NbSi2 in P6222, Ni on Si's site by optB86b-vdW on r2SCAN geometries (remark: not checked against measurements) -> defect formation energy of dissolved Ni, chemical potentials fixed by bulk Ni and bulk Si 0.87 eV
ordered Mg0.75Cd0.25Te in P-43m, point defect Gd_{Mg}, an ordered alloy by hybrid DFT (HSE06) (remark: this method missed its lab check) -> lowest value of q among the stable charge states -1 e
α-cristobalite SiO2(101) with 4.9 single silanols per nm², reaction O-AlMe2* + H2O2 → O-AlMe(OMe)* + H2O (oxidant's insertion; following O-H* + AlMe3 → O-AlMe2* + CH4; the grafted Al is bonded to one O and one OH of the surface), 1.63 nm² cell by rev-vdW-DF2//r2SCAN+rVV10 (remark: not checked against measurements; a lower path may exist) -> ΔE‡ relative to the adsorbed reactants 0.44 eV, saddle-point energy relative to the reactant asymptote -0.37 eV, reverse activation energy from an intermediate 4.54 eV, overall barrier for reaction and desorption, taken as the largest uphill energy difference from any earlier to any later state 1.03 eV
B3 aluminum monophosphide, point defect Er_{Al} by DFT (r2SCAN) (remark: this charge state isn't settled) -> r_min(Er–P), charge state q = +1 2.62 Å, displacement of Er from the lattice site in charge state +1 0.48 Å